Crystal; System; Theory; Remark; Core-level C 1s binding energy (from the Fermi level, calibrated to one measured line) [eV]
clean, distorted cubic TaN(100) surface; C atom (bonded to N and 5 Ta of the surface) of reacted CF2 (split into C (on N and Ta) and 2 × F (on Ta)), areal coverage of 0.65 per square nanometer; r2SCAN ΔSCF on r2SCAN+rVV10 geometries; "its lab check passed, but had no case like this; the thin slab distorts; the surface is metastable, as it has a lower form; the slab is probably too thin, so it may be 0.4 eV off; other products may be lower"; 284.16
bare Mo(110); C atom (bonded to H, 2 C and Hf, and to Mo of the surface) of intact adsorbed Hf(MeCp)2Me(OMe), coverage 0.65 per nm²; RPBE ΔSCF on r2SCAN+rVV10 geometries; "its lab check passed, but had no case like this; partly dissociated, with a bond stretched by over 18%; at best metastable, as a reacted form is lower"; 284.73